compound, symmetry, system, functional, WF [eV]
PdCu8, "I4/mmm, tetragonal", "(100) slab, 11.5 Å thick layer", PBEsol, 4.6